formula & space group & case & functional & remark & result \\
\hline
vacancy-ordered double perovskite cesium hafnium iodide & - & - & MACE-MPA-0 (machine-learned potential) & - & shear modulus (Hill average) 3.19 GPa; Young's modulus (Hill average) 8.19 GPa; elastic constant C11 8.84 GPa; elastic constant C12 5.06 GPa; elastic constant C44 4.53 GPa \\
Sn3SiO8 & R-3 & - & PBE & - & shear modulus (Hill average) 107.7 GPa; Young's modulus (Hill average) 276.4 GPa; elastic constant C11 384.7 GPa; elastic constant C12 157.9 GPa; elastic constant C13 103.4 GPa \\
Cr2PI & P3m1 & - & LDA & - & density of states within about 0.2 eV of the Fermi level 0.786 states/eV per atom; mean Fermi velocity 1.347 10⁵ m/s \\
hafnium tungsten nitride (HfWN2) & P-6m2 & - & LDA & - & formation energy -1.23 eV per atom \\
cadmium tin oxide (CdSn5O6) & - & sheet & PBE & doubtful & ionization energy 4.80 eV \\
ordered Hf0.25Zr0.75Se2 & P-3m1 & -0.8% biaxial strain in the (0001) plane & GFN1-xTB (tight binding) & doubtful: it relaxed to a cell whose proportions differ from the given one's by over 8% & calculated smallest direct gap 0.062 eV \\
intermetallic YZrFe2Co2 & Imm2 & - & MACE-MPA-0 (machine-learned potential) & - & bulk modulus 117 GPa \\
CS4Sn & C2/m & - & PBE & - & calculated smallest direct gap 1.490 eV \\